Calculated properties

Q: What does a mean-field microkinetic model on r2SCAN+rVV10//rev-vdW-DF2 (worse than guessing on published processes) give for thermal ALD of CuAl2 on Al/Cu-terminated θ-CuAl2(101) from [Cu(Me-amd)]2, then Al(N(CH3)2)3, then H2 (doses: 10 Pa for 2 s then 100 Pa for 10 s then 100 Pa for 10 s, with 5 s purges, Me-amd: N,N'-dimethylacetamidinate) (remark: this model missed its lab check; growth from the precursor alone may be false; the precursor already loosens a ligand as it lands; the model has no sink for the precursor's carbon, so any that stays limits growth; saturation is unsure, as dense layers rebuild the surface; growth, off the film's composition, with solid AlN favoured; the co-reactant alone keeps depositing its own metal)?
A: The net areal density of Al atoms added per cycle at 400 °C is 0.00 atoms/nm² and the net areal density of Cu atoms added per cycle at 400 °C is 0.65 atoms/nm².

Q: What does RPBE//r2SCAN+rVV10 give for the reaction Sn(C2H5)4* → Sn vacancy + Sn(C2H5)4(g) at a top Sn atom (originally bonded to 6 F) on SnF<sub>4</sub> (001) surface (surface unit cell of 1.65 nm²) (remark: not checked against measurements; a ligand is more a radical than an anion; a state is an ion pair, not a neutral adsorbed molecule; a state may be metastable; its electronic state is in doubt)?
A: The E<sub>des</sub>(etch product) is -0.44 eV.

Task: estimate the HSE06 on r2SCAN geometries (VASP) result for substitutional C solute on the Ga site at a coherent (111) twin boundary in gallium phosphide (GaP) (F-43m) (rotational twin, defect charge q = +1) (remark: not checked against measurements; uncertain by about 0.005 eV from the potential step across the fault).
Answer: dopant segregation energy at the site closest to the fault plane, taken from the side of the polar fault with the lower dopant energy, negative values meaning segregation is favored 0.045 eV and dopant segregation energy at the most favorable site near the fault, taken from the side of the polar fault with the lower dopant energy, negative values meaning segregation is favored -0.033 eV

Q: What does r2SCAN give for P on Y's site in rhombohedral YOF (R-3m)?
A: The P–O nearest-neighbour bond length for charge -2 is 1.74 Å and the P displacement from the ideal lattice site, charge state -2 is 1.00 Å.

Task: estimate the HSE06 result for the chlorine–hafnium complex (Cl<sub>O</sub>–Hf<sub>Zr</sub>) in baddeleyite (zirconia) (charge 0, spin 1/2, on the O site with 3 Zr at a mean 2.09 Å, about C1 symmetry, nucleus: Zr with 7 O at 2.06 to 2.29 Å, 3.12 Å from the atom with the most spin) (remark: hardly checked against measurements for such a metal; much of the isotropic part may be the PAW potential's error; the isotropic part is numerically unsure by about 3 MHz; the orbital term is left out, and may be large; the isotropic part lacks core polarization).
Answer: ⁹¹Zr isotropic hyperfine coupling constant 29.6 MHz

Task: estimate the r2SCAN result for H-decorated O vacancy near the interface of amorphous HfO<sub>2</sub> on amorphous SiO<sub>2</sub> (z = 5.5 Å into amorphous SiO<sub>2</sub>, with z = 0 at interface 1) (remark: one site in one model; not checked against measurements).
Answer: binding energy of H relative to interstitial H at 4.0 Å into the amorphous SiO<sub>2</sub>, positive for bound, E<sub>F</sub> at the a-HfO<sub>2</sub> VBM -0.98 eV and binding energy (positive if bound) relative to interstitial H 4.0 Å into the amorphous SiO<sub>2</sub>, Fermi level at mid-gap of amorphous HfO<sub>2</sub> 0.27 eV

Q: What does PBEsol on HSE06 geometries give for substitutional palladium (Pd<sub>C</sub>) in diamond (carbon) (-2 charge state, spin-1, near-C_3v symmetry)?
A: The N↑ − N↓ summed over all C atoms is 1.45 electrons and the N↑ − N↓ summed over all Pd atoms is 0.55 electrons.

Task: estimate the r2SCAN result for a W atom (bonded to 1 O at 2.23 Å, 8 W at 2.67 to 3.27 Å and 2 Al at 3.00 to 3.13 Å; in the electrode's outer plane) in a stack of metal-insulator-metal structure with W(110) electrodes and an amorphous Al<sub>2</sub>O<sub>3</sub> dielectric (remark: one small model of the interface; the stack has a lower, rebuilt form).
Answer: Bader atomic charge Q<sub>B</sub>(W) in the electronic ground state 0.10 e

Q: What does HSE06 ΔSCF on r2SCAN+rVV10 geometries give for an Al atom (bonded to 2 C, and to F of the surface) of intact adsorbed AlMe3 on fluorinated monoclinic HfO2(-111), with 18.3 F per nm² (coverage 0.76 per nm²) (remark: its lab check passed, but had no case like this; the surface is metastable, as it has a lower form; partly dissociated, with a bond stretched by over 18%; its calibration, in a metal, may not carry over; at best metastable, as a reacted form is lower; a bond of the surface opens)?
A: The Al 2p3/2 core ionization energy (relative to the vacuum level of the surface with no adsorbate, calibrated using one experimental peak) is 80.47 eV.

Task: estimate the ωB97X-D3(BJ) result for the bimolecular gas-phase abstraction step GeH<sub>3</sub> + ZrCl<sub>4</sub> → GeH<sub>3</sub>Cl + ZrCl<sub>3</sub>.
Answer: Hirshfeld partial charge on the Zr atom of the first product 0.58 e, distance between the newly bonded Ge and Cl atoms in the second product 2.15 Å, Mayer bond order between the newly bonded Ge and Cl atoms in the second product 1.01 and Hirshfeld charge of the germanium atom in the second product 0.33 e

Q: What does r2SCAN give for an In atom (with a share of the trapped electrons; neighbours O at 2.09, 2.15, 2.21 and 2.22 Å; nearest metal Ga at 2.62 Å; 3.38 Å from the defect) at an O vacancy holding one H (charge -1; as H on metal; the missing O was bonded to 2 In and 1 Ga; nearest metals In at 1.9 Å, In at 2.0 Å, Ga at 2.8 Å, In at 3.4 Å and In at 3.4 Å) in amorphous In-Ga mixed oxide with a molar In-to-Ga ratio of 2:1 (remark: such values missed their lab check, which had only other elements; a learned potential made the glass; it may ionize in a larger cell; metals trap two of the electrons, and in HSE06 such forms are almost never as stable as charge +1; includes a lasting rearrangement of the glass; the sign means little, as η is near 1)?
A: The ¹¹⁵In quadrupolar coupling constant C_Q is 218 MHz and the η (EFG) is 0.93.

Task: estimate the DD-RSH-CAM result for a substitutional arsenic impurity at the zinc site (As<sub>Zn</sub>) in ordered Mg<sub>0.5</sub>Zn<sub>0.5</sub>Se (P-4m2) (ordered phase of the alloy) (remark: a charge may not be stable).
Answer: (3+/2+) thermodynamic transition level above the valence band edge 0.28 eV, (3+/2+) thermodynamic transition level below the conduction band edge 3.47 eV, (-/2-) thermodynamic transition level above the valence band edge 3.73 eV and (-/2-) thermodynamic transition level below the conduction band edge 0.02 eV

Q: What does rev-vdW-DF2 give for CHCHCHCHCCH<sub>2</sub>C(ads) → CHCCHCHCCH<sub>2</sub>C(ads) + H(ads) on the Ir(100) surface?
A: The carbon-hydrogen distance in the activated complex (bond being broken) is 1.35 Å, the absolute value of the transition-state imaginary frequency, frozen slab is 322 cm⁻¹, the Bader charge on the adsorbate in the transition state (net) is -0.75 e and the ZPVE correction to the forward barrier height is -0.04 eV.

Q: What does binary-encounter-Bethe (BEB) theory on Hartree-Fock orbitals with an ωB97M-V threshold give for gaseous AsO2H (name: hydridodioxoarsenic) (remark: this method missed its lab check)?
A: The total electron ionization (EI) cross-section maximum is 6.00 Å².

Task: estimate the r2SCAN+rVV10 result for RuCp2 adsorbed on bare tetragonal W2N(001), of the β-Mo2N type (molecular adsorbate, areal density 0.68 nm⁻²) (remark: this method missed its lab check; partly dissociated, with a bond stretched by over 18%; the surface is metastable, as it has a lower form).
Answer: E<sub>ads</sub> (negative for stable adsorption) -4.12 eV

Q: What does r2SCAN give for an O atom (bonded to 1 Ga and 2 Zn; 3.71 Å from the defect) at an O vacancy with one H 4.3 Å away (charge -1; as H on metal; the missing O was bonded to 2 In and 2 Zn; the metals nearest to the vacant site are In at 1.7 Å, Zn at 1.9 Å, Zn at 2.0 Å, Zn at 2.6 Å and Zn at 3.3 Å) in non-crystalline In–Ga–Zn oxide with [In]:[Ga]:[Zn] = 1:1:2 (remark: not checked against measurements; a learned potential made the glass; it may ionize in a larger cell; metals trap two of the electrons, and in HSE06 such forms are almost never as stable as charge +1; includes a lasting rearrangement of the glass; without the cell's charged background, about 0.2 eV higher per unit of positive charge; with the core hole its sign may differ)?
A: The O 1s binding energy shift in the initial-state approximation, relative to the O mean in the pristine film is -0.61 eV and the O 1s BE shift (initial state only, same atom, defective minus pristine) is 0.05 eV.

Task: estimate the HISS result for O_i near the a-SiO<sub>2</sub>/a-InGaZnO<sub>4</sub> interface (interface #1, 4.7 Å into a-InGaZnO<sub>4</sub>, bonds: In ×1, O ×1, Zn ×1 for charge +2 and Ga ×1, In ×1, Zn ×1 for charge -2) (remark: one site in one model; a metastable level in HSE06; the glass itself may hold the carrier; not converged with the cell's size; the same calculation in HSE06 missed its lab check).
Answer: (0/-1) charge transition level above the VBM of amorphous InGaZnO<sub>4</sub> 3.23 eV

Q: What does r2SCAN+rVV10 give for a gain peak (mostly the Si-H stretch of SiH bonded to three Si; the higher in wavenumber of 2 such) in the infrared difference spectrum (after less before, reacting groups only, field normal to the surface, 20 cm-1 line width) of the step Si-H* + SiMe3(NMe2) → Si-SiMe3* + HNMe2 on hydrogen-terminated silicon (111) with one hydrogen atom on every surface atom (1.2 nm² supercell) (remark: not checked against measurements; the product may have lower forms)?
A: The increase in I<sub>IR</sub> per cell, reported as one line of the same peak amplitude is 27 km/mol.

Q: What does LAK on r2SCAN geometries give for an O atom (bonded to 3 In; to 4 In without the defect; 3.70 Å from the defect) at interstitial H (charge +1; as a hydroxyl; nearest metals Zn at 2.4 Å, Zn at 2.5 Å, In at 2.5 Å, Ga at 2.7 Å and In at 2.7 Å) in amorphous In-Ga-Zn oxide (In:Ga:Zn = 2:1:3) (remark: such values missed their lab check; a learned potential made the glass; includes a lasting rearrangement of the glass)?
A: The ¹⁷O NMR quadrupolar coupling parameter C_Q is 4.28 MHz.

Task: estimate the optB88-vdW//rev-vdW-DF2 result for SiH<sub>3</sub>Cl* → SiH<sub>3</sub>* + Cl* on a NiSi(111) slab (Ni/Si-terminated) with a preadsorbed Cp coverage of 1.9 nm⁻² (1.54 nm² surface supercell) (remark: the same calculation in rev-vdW-DF2 missed its lab check on clean surfaces' barriers; the clean surface was searched harder than the layer; it binds differently on the clean surface; the clean surface's cell may differ in width).
Answer: transition-state destabilization relative to the clean surface, both energies referenced to the gas (positive = less stable) -0.42 eV

Task: estimate the r2SCAN on r2SCAN+rVV10 geometries result for a Ti atom (in Cl3Ti; bonded to 3 Cl, and to S of the surface) of the adsorbed product of the step S-H* + TiCl4 → S-TiCl3* + HCl on germanium (100) surface (2×1) whose dimers each carry one hydrogen atom and one SH group, with all the groups on the same side of the row (adsorbate coverage of 0.78 per nm²) (remark: the product may have lower forms; less sure, as electrons probably drifted into a level that the hole pulls down).
Answer: Bader charge on Ti in the core-hole state, including the charge of the hole 1.62 e and extra electrons in the adsorbate's Bader volumes with the core hole relative to the ground state (overestimate of charge transfer) 0.80

Task: estimate the PBEsol result for iron (Fe) (Im-3m) (sheared along [11-1] on (123), cell otherwise free to relax).
Answer: interatomic distance of the Fe-Fe neighbours stretched most by the load at 17.5% strain in shear 3.019 Å, interatomic distance of the Fe-Fe neighbours stretched most by the load at 19.5% strain in shear 3.061 Å, interatomic distance of the Fe-Fe neighbours stretched most by the load at 21% strain in shear 3.097 Å, interatomic distance of the Fe-Fe neighbours stretched most by the load at 21.9% strain in shear 3.120 Å, interatomic distance of the Fe-Fe neighbours stretched most by the load at 22.8% strain in shear 3.146 Å and interatomic distance of the Fe-Fe neighbours stretched most by the load at 24.5% strain in shear 3.207 Å

Q: What does HSE06 give for a substitutional gallium impurity at the titanium site (Ga<sub>Ti</sub>) in rutile titanium dioxide (μ<sub>tot</sub>(q = 0) = 1 μB, μ<sub>tot</sub>(q = -1) = 0 μB) (remark: depends on the cell's size)?
A: The generalized coordinate change ΔQ, charge states 0/-1 is 3.84 amu^½ Å and the maximum atomic displacement between charge states 0 and -1 is 0.28 Å.

Q: What does PW6B95-D3(BJ)//ωB97X-D3(BJ) give for the precursor complex in the gas-phase ligand metathesis of BBr(CH<sub>2</sub>CH<sub>3</sub>)<sub>2</sub> with Zn(C<sub>2</sub>H<sub>5</sub>)<sub>2</sub> giving B(CH<sub>2</sub>CH<sub>3</sub>)<sub>3</sub> and Zn(C<sub>2</sub>H<sub>5</sub>)Br (spin multiplicity 1) (remark: not checked against measurements)?
A: The H − H(separated reactants) at 298 K is -25.9 kJ/mol.